{"compound": "Nb2CN", "space_group": "Pnnm", "method": "GGA-PBEsol", "remark": "doubtful: it includes the strain energy of another functional's geometry", "enthalpy of mixing ΔH_mix from the P63/mmc end members NbN and NbC [meV per atom]": -17.68}
{"compound": "HfZr2N3 (0 0 1)", "space_group": "I4/mmm", "system": "6.9-Å-thick slab", "method": "LDA", "electron work function [eV]": 2.53}
{"compound": "Cs2CdHgBr6", "space_group": "Fm-3m", "method": "PBE+D3(BJ)", "formation enthalpy [eV per atom]": -1.37}
{"compound": "half-Heusler NbRuSb (1 1 0)", "system": "8.7-Å-thick slab", "method": "revPBE", "remark": "doubtful: the gap is so narrow that the bands may be crossed or inverted", "computed bandgap energy [eV]": 0.12}
{"compound": "TiIr2NbO8", "space_group": "Cmmm", "method": "GGA-PBE", "D(E) averaged from about 0.4 eV below to about 0.4 eV above EF [states/eV per atom]": 0.344}
{"compound": "WMo2S6", "space_group": "Cm", "system": "isolated sheet, layer number N = 1", "method": "PBE+D3(BJ)", "EA [eV]": 4.09}
{"compound": "Ga5InN6", "space_group": "P3m1", "system": "neutral N vacancy (site 2 of 6), 48-atom cell, from the pure elements", "method": "GGA-PBE", "formation energy E_f [eV]": 0.99}
{"compound": "PtNiSi2 (1 0 0)", "space_group": "Pmn21", "system": "7.0-Å-thick slab", "method": "PET-OMat-S (machine-learned potential)", "γ_surf [J m-2]": 1.50}
{"compound": "Li2Zn2SbP", "space_group": "P-4m2", "method": "PBEsol+D3(BJ)", "remark": "doubtful: the gap is so narrow that the bands may be inverted", "hole eff. mass (directional harmonic avg.) [m0]": 0.140}
{"compound": "GaAlNP", "space_group": "R3m", "system": "(11-20) surface, 5.3 Å film", "method": "GGA-PBEsol", "EA [eV]": 4.69}
{"compound": "PtCuAl4 (1 0 1)", "space_group": "P4/mmm", "system": "13.4-Å-thick slab", "method": "GGA-PBE", "remark": "doubtful: it includes the strain energy of another functional's geometry", "γ_surf [J m-2]": 1.21}
{"compound": "CsGaS2-mC16", "space_group": "C2/c", "system": "neutral Cs vacancy (V(Cs)), 32-atom supercell, referenced to the pure elements", "method": "PET-OMat-S+D3(BJ) (machine-learned potential)", "formation energy E_f [eV]": 3.41}
{"compound": "Li4S3O", "space_group": "P3m1", "method": "GGA-PBE", "electron band mass [m0]": 0.57}
{"compound": "In3GaAlAs5", "space_group": "Cm", "system": "neutral As vacancy (V(As)) (next to 1 Al and 3 In), 30-atom supercell, referenced to the pure elements", "method": "PET-OMat-S (machine-learned potential)", "formation energy E_f [eV]": 2.20}
{"compound": "SnCSi10", "space_group": "Pm", "method": "HSE", "remark": "doubtful: the step to a band edge, which was taken from another method's bands, may not hold here", "computed bandgap energy [eV]": 0.00}
{"compound": "HfZrSi2O8", "space_group": "Pm", "method": "GGA-PBE", "remark": "doubtful", "hole eff. mass (directional harmonic avg.) [m0]": 2.626}